First-principles data

| crystal | space group | method | cell volume per atom [Å3/atom] |
|---|---|---|---|
| trigonal AgIn2Ni2 | P-3m1 | DFT-PBEsol | 17 |